crystal, system, method, remark, log10 of the ratio of the uptake rate on W(110) to that on SiOCH at 150 °C, log10 of the ratio of the uptake rate on W(110) to that on SiOCH at 250 °C, log10 of the ratio of the uptake rate on W(110) to that on SiOCH at 350 °C
pristine W(110) against a methylated amorphous SiO2 model of SiOCH bearing 2.8 Si-CH3 and 1.4 OH groups per nm², "initial uptake of tetrakis(dimethylamido)hafnium with no inhibitor, precursor partial pressure 10 Pa", transition-state theory on rev-vdW-DF2//r²SCAN+rVV10 (no better than guessing on published processes), "this method missed its lab check on sticking probabilities; first steps on ideal surfaces, not a film's selectivity; one patch of a glass that a learned potential made; the slab may have a lower form; this approach missed its lab check on selectivity; uptake on SiOCH may be too high; uptake on W(110) may be too high", 0.0, 0.0, 0.0